First-principles data

* monoclinic Cs2MgI4 in P21/m: r²SCAN+rVV10 calculated density 4.03 g cm⁻³, energy relative to competing phases 9 meV/atom, cohesive energy 2.87 eV atom⁻¹
* orthorhombic LaCoSn2 in Cmcm: DFT (r2SCAN) calculated density 7.71 g cm⁻³, cohesive energy 4.29 eV atom⁻¹